1. Ag2PbTe3 in Imm2: r2SCAN+SOC electronic DOS in a window of about ±0.2 eV centered on the Fermi energy 0.266 states/eV per atom
2. Hf2Ti2CN in Cmmm: optB88-vdW electronic DOS in a window of about ±0.2 eV centered on the Fermi energy 0.548 states/eV per atom